Within rev-vdW-DF2, AlCpCl adsorbed on Al-terminated D023-ZrAl3(110) is found to have a shortest bond from adsorbate Al to surface Zr of 2.71 Å, a shortest bond from adsorbate Al to surface Al of 2.84 Å, a shortest bond from adsorbate Cl to surface Al of 2.42 Å, a longest Al-C bond length within the adsorbate of 2.45 Å, a longest C-C bond length within the adsorbate of 1.45 Å and a Al-Cl bond length within the adsorbate of 2.38 Å.